{"formula": "Y2NF2Br", "sg": "P-6m2", "xc": "GGA-PBEsol", "computed direct band gap [eV]": 2.549}
{"formula": "Cu2SeBr2", "sg": "Pmmm", "case": "at 4 GPa", "xc": "r2SCAN+D3(BJ)", "DOS near EF (about ±0.2 eV) [states/eV per atom]": 0.760}